When NbMo3S4Se4 (space group Pmm2) is calculated with HLE17, the density of states N(E) averaged over approximately EF ± 0.4 eV is 0.364 states/eV per atom. When intermetallic YCoIn₅ (space group P4/mmm, #123) is calculated with HSEsol, the density of states N(E) averaged over approximately EF ± 0.4 eV is 0.305 states/eV per atom. When Hf₄SiC₂ (space group P2₁/m, #11) is calculated with MS-B86bl, the density of states N(E) averaged over approximately EF ± 0.4 eV is 0.390 states/eV per atom. We ran r2SCAN on a neutral Ti antisite on the Hf site in HfZrTi₃N₅ (hafnium zirconium titanium nitride) (space group R3m, #160) (40-site supercell) and found that its density of states N(E) averaged over approximately EF ± 0.4 eV is 0.395 states/eV per atom.